Task: estimate the HSE06 hybrid DFT result for C on O's site next to C on O's site in monoclinic ZrO2 (P21/c) (charge -1, spin 1/2, on the O site with 4 Zr at a mean 2.21 Å and the O site with 3 Zr at a mean 2.09 Å, about C1 symmetry, nucleus: Zr with 6 O at 2.08 to 2.29 Å and 1 C at 2.38 Å, 3.72 Å from the atom with the most spin) (remark: not checked against measurements; this charge is never the stable one).
Answer: CQ(⁹¹Zr) -33.6 MHz and EFG asymmetry parameter η 0.77